PBEsol on r2SCAN+rVV10 geometries gives a ferroelectric o-phase (Pca21) Hf₀.₅Zr₀.₅O₂ (001) layer between two grounded Mo (110) contacts (8 cation planes thick, ordered alloy, bcc Mo strained to fit the film, abrupt single-domain model, polarization counted from cubic fluorite, with W in place of the metal of the electrode's first plane at its top interface, polarized toward the top interface) (remark: not checked against measurements) a shift of the top interface's electron barrier from the unmodified interface's of 0.47 eV. RPBE on r2SCAN+rVV10 geometries gives a wurtzite Al₀.₆₇Sc₀.₃₃N(0001) capacitor with short-circuited Pt(111) electrodes (8 cation planes thick, ordered alloy with zigzag chains of the rarer cation, fcc Pt strained to fit the film, abrupt single-domain model, with Mo in place of the metal of the electrode's first plane at its top interface, polarized toward the top interface) (remark: not checked against measurements; an electrode reconstructed) a shift of the top interface's electron barrier from the unmodified interface's of -0.66 eV. LDA on r2SCAN+rVV10 geometries predicts that a ferroelectric o-phase (Pca21) Hf₀.₅Zr₀.₅O₂ (001) layer between two grounded W (110) contacts (8 cation planes thick, ordered alloy, bcc W strained to fit the film, abrupt single-domain model, polarization counted from cubic fluorite, with Mo in place of the metal of the electrode's first plane at its top interface, polarized toward the top interface) (remark: not checked against measurements) has a shift of the top interface's electron barrier from the unmodified interface's of -0.37 eV. RPBE on r2SCAN+rVV10 geometries gives a ferroelectric Pca2_1 Hf₀.₅Zr₀.₅O₂(001) film sandwiched between Ti-terminated TiN(111) electrodes under short-circuit conditions (8 cation planes thick, ordered alloy, rock-salt TiN strained to fit the film, abrupt single-domain model, polarization counted from cubic fluorite, with Ru in place of the metal of the electrode's first plane at its top interface, polarized toward the top interface) (remark: not checked against measurements; the reference film became distorted at an interface) a shift of the top interface's electron barrier from the unmodified interface's of 2.14 eV.